When a surface Zr atom (bonded to 6 O, and to S of the adsorbate; 1.3 Å below the adsorbate-free surface's top heavy atom) beside intact adsorbed BuSH on hydroxylated monoclinic ZrO2(-111), with 4.5 bridging OH per nm² (coverage 0.75 per nm²) is calculated with HSE06 ΔSCF on r²SCAN+rVV10 geometries (remark: its lab check passed, but had no case like this; its calibration, in a metal, may not carry over; at best metastable, as a reacted form is lower; a bond of the surface opens; less sure for a transition metal in a compound), the Zr 3d5/2 BE (vs. E_vac of the adsorbate-free surface, one-point calibration to experiment) is 186.29 eV.